crystal	space group	method	remark	result	observed
BiGaCd2O6	R3	vdW-DF2	-	bulk modulus K 109 GPa	-
Pt	Fm-3m	rev-vdW-DF2	-	elastic stiffness c44 73.94 GPa; VRH Poisson's ratio 0.390; longitudinal wave speed c_L in a polycrystal 4.070 km/s; polycrystalline shear wave velocity 1.725 km/s; elastic-constant Debye temperature T_D 232.8 K	C44 76.5 GPa (single crystal, 300 K), Poisson's ratio 0.39, longitudinal speed of sound 4.075 km/s (298 K), transverse speed of sound 1730 m/s (293 K), Debye temperature 240 K (calorimetric, low-temperature limit)
MnGeSe3	Cmcm	DFT-HSE06	-	calculated band gap 0.00 eV	-
BiCu2CeO2Se2	P4mm	MACE-MPA-0 (machine-learned potential)	without LO-TO splitting	highest optical phonon frequency at Γ 356 cm^-1	-